{"formula": "clean (001)-oriented monoclinic HfO2 surface", "case": "surface Hf atom (bonded to 4 O, and to O of the adsorbate; 0.9 Å below the adsorbate-free surface's top heavy atom) beside intact adsorbed H2O2, at a coverage of 0.95/nm²", "xc": "r²SCAN+rVV10", "remark": "the surface is metastable, as it has a lower form; at best metastable, as a reacted form is lower; a bond of the surface opens", "shortest Hf-O bond distance [Å]": 1.91, "length of the longest hafnium–oxygen bond [Å]": 2.09, "surface–adsorbate Hf–O bond length [Å]": 2.19}